Calculated properties

| Crystal | System | Theory | Remark | Energy relative to the polar Pca21 film [meV per formula unit] |
|---|---|---|---|---|
| orthorhombic antipolar Hf0.5Zr0.5O2 (space group No. 61, Pbca) containing gadolinium on 6.25% of its cation sites and charge-balancing oxygen vacancies on 1.56% of its O sites | polar-phase (001) in-plane lattice, ε_∥ = +3%, this phase in its lowest-energy epitaxial orientation, single quasirandom Hf15Zr15Gd2O63 supercell | HSE06 on r2SCAN+rVV10 geometries | not checked against measurements | -10.8 |
| monoclinic (P21/c) ZrO2 with Ge on 6.25% of the cation sites | clamped to the polar phase's (111) plane at -1% biaxial strain, in its own lowest orientation, one quasi-random Zr30Ge2O64 cell | r2SCAN+rVV10 | not checked against measurements; the monoclinic phase is strongly distorted | -0.1 |
| orthorhombic antipolar ZrO2 (space group No. 61, Pbca) containing gadolinium on 6.25% of its cation sites and charge-balancing oxygen vacancies on 1.56% of its O sites | polar-phase (001) in-plane lattice, ε_∥ = -2%, this phase in its lowest-energy epitaxial orientation, single quasirandom Zr30Gd2O63 supercell | GGA-PBEsol | not checked against measurements | -35.2 |
| non-polar orthorhombic HfO2 (space group Pbcn) | coherent with the (001) plane of the polar phase at +2% biaxial strain, in its own most stable orientation | RPA@r2SCAN on r2SCAN+rVV10 geometries | not checked against measurements | 114.2 |
| monoclinic (P21/c) ZrO2 | clamped to the polar phase's (001) plane at -3% biaxial strain, in its own lowest orientation | LDA | not checked against measurements | -28.7 |
| polar orthorhombic (Pca21) ZrO2 with Ba on 3.12% of the cation sites and compensating vacancies on 1.56% of the O sites | polar-phase (001) in-plane lattice, ε_∥ = -3%, this phase in its lowest-energy epitaxial orientation, single quasirandom Zr31BaO63 supercell | HSE06 on r2SCAN+rVV10 geometries | not checked against measurements | -55.5 |
| monoclinic (P21/c) ZrO2 with Sr on 3.12% of the cation sites and compensating vacancies on 1.56% of the O sites | clamped to the polar phase's (001) plane at -3% biaxial strain, in its own lowest orientation, one quasi-random Zr31SrO63 cell | r²SCAN | not checked against measurements | -27.6 |
| Ce-substituted HfO2 with the tetragonal P42/nmc structure and an Ce cation fraction of 6.25% | polar-phase (001) in-plane lattice, ε_∥ = -1%, this phase in its lowest-energy epitaxial orientation, single quasirandom Hf30Ce2O64 supercell | HSE06 on r2SCAN+rVV10 geometries | the same calculation in r2SCAN+rVV10 missed its lab check | 62.2 |
| La-doped monoclinic Hf0.5Zr0.5O2 (P21/c) with La on 6.25% of cation sites and charge-compensating vacancies on 1.56% of O sites | polar-phase (001) in-plane lattice, ε_∥ = +1%, this phase in its lowest-energy epitaxial orientation, single quasirandom Hf15Zr15La2O63 supercell | GGA-PBEsol | not checked against measurements | -27.9 |
| polar orthorhombic Hf0.5Zr0.5O2 (space group 29) with a cation-site Si fraction of 6.25% | polar-phase (111) in-plane lattice, ε_∥ = -1%, this phase in its lowest-energy epitaxial orientation, single quasirandom Hf15Zr15Si2O64 supercell | r²SCAN | not checked against measurements | 0.0 |
| Ce-substituted Hf0.5Zr0.5O2 with the tetragonal P42/nmc structure and an Ce cation fraction of 6.25% | polar-phase (001) in-plane lattice, ε_∥ = -3%, this phase in its lowest-energy epitaxial orientation, single quasirandom Hf15Zr15Ce2O64 supercell | r²SCAN | the same calculation in r2SCAN+rVV10 missed its lab check | 8.8 |
| antipolar orthorhombic (Pbca) Hf0.5Zr0.5O2 with Sc on 6.25% of the cation sites and compensating vacancies on 1.56% of the O sites | clamped to the polar phase's (001) plane at -1% biaxial strain, in its own lowest orientation, one quasi-random Hf15Zr15Sc2O63 cell | HSE06 on r2SCAN+rVV10 geometries | not checked against measurements | -14.1 |
| polar orthorhombic (Pca21) HfO2 with Sr on 3.12% of the cation sites and compensating vacancies on 1.56% of the O sites | polar-phase (111) in-plane lattice, ε_∥ = -1%, this phase in its lowest-energy epitaxial orientation, single quasirandom Hf31SrO63 supercell | r²SCAN | not checked against measurements | 0.0 |
| tetragonal (P42/nmc) HfO2 with Mg on 3.12% of the cation sites and compensating vacancies on 1.56% of the O sites | clamped to the polar phase's (001) plane at +1% biaxial strain, in its own lowest orientation, one quasi-random Hf31MgO63 cell | r²SCAN | the same calculation in r2SCAN+rVV10 missed its lab check; the tetragonal cell is distorted, and is tetragonal only on average | 59.8 |
| polar orthorhombic (Pca21) ZrO2 with Al on 6.25% of the cation sites and compensating vacancies on 1.56% of the O sites | polar-phase (001) in-plane lattice, ε_∥ = +1%, this phase in its lowest-energy epitaxial orientation, single quasirandom Zr30Al2O63 supercell | HSE06 on r2SCAN+rVV10 geometries | not checked against measurements | -4.9 |
| tetragonal P42/nmc HfO2 with Ca substituting 3.12% of the cation sites and charge-compensating vacancies on 1.56% of the O sites | polar-phase (111) in-plane lattice, ε_∥ = 0%, this phase in its lowest-energy epitaxial orientation, single quasirandom Hf31CaO63 supercell | HSE06 on r2SCAN+rVV10 geometries | the same calculation in r2SCAN+rVV10 missed its lab check; the tetragonal cell is distorted, and is tetragonal only on average | 49.1 |